Calculated properties

Q: What does r²SCAN ΔSCF on r²SCAN+rVV10 geometries give for a surface Ni atom (bonded to 4 Si, and to 2 C of the adsorbate; 0.2 Å above the adsorbate-free surface's top heavy atom) beside intact adsorbed MgCp2 on clean NiSi(010) (Pnma setting, b the shortest axis) (adsorption density 0.89 nm⁻²) (remark: its lab check passed, but had no case like this; the thin slab distorts; the surface is metastable, as it has a lower form; partly dissociated, with a bond stretched by over 18%; at best metastable, as a reacted form is lower)?
A: The Ni 2p3/2 relative binding energy (substrate line set to zero) is -0.69 eV, the initial-state component of the Ni 2p3/2 binding energy shift with respect to the substrate line is -0.71 eV and the ΔBE_final(Ni 2p3/2) vs. substrate peak is 0.02 eV.